HSE06 hybrid DFT gives the (11-20) surface of K4CdBi2 [R-3m] (6.1 Å film) a mean distance to the nearest neighbour of 3.180 Å, a distance between the film's outermost nuclei of 3.323 Å and a shortest distance between two atoms of 2.739 Å.
r2SCAN meta-GGA predicts that the (100) face of TaCo3 [I4/mmm, No. 139] (3.6 Å film) has a mean distance to the nearest neighbour of 2.458 Å, a distance between the film's outermost nuclei of 2.135 Å and a shortest distance between two atoms of 2.429 Å.
HSE06 hybrid DFT predicts that the (11-20) face of MgPb2SSe2 [P3m1, No. 156] (6.1 Å film) has a mean distance to the nearest neighbour of 2.642 Å, a distance between the film's outermost nuclei of 4.407 Å and a shortest distance between two atoms of 2.444 Å.
rVV10 predicts that a sheet of SiC [R3m] (2 layers) has a mean distance to the nearest neighbour of 1.790 Å, a height between the outermost atoms of 3.579 Å and a mean spacing of the layers of 3.572 Å.